First-principles data

crystal & case & method & remark & net charge on the reacting Sn atom from Bader analysis of the transition state [e] \\
\hline
hydroxylated Al2O3(0001) of the α phase, with 15.3 bridging OH groups per nm² & reaction O-H* + O-Sn(OH)3* → (O)2Sn(OH)2* + H2O (condensation; following O-H* + SnCl4 → O-SnCl3* + HCl and then O-SnCl3* + H2O → O-SnCl2(OH)* + HCl and then O-SnCl2(OH)* + H2O → O-SnCl(OH)2* + HCl and then O-SnCl(OH)2* + H2O → O-Sn(OH)3* + HCl; the grafted Sn is bonded to one O and two OH of the surface), 1.37 nm² cell & r²SCAN+rVV10 & charges from the smooth valence density & 2.54 \\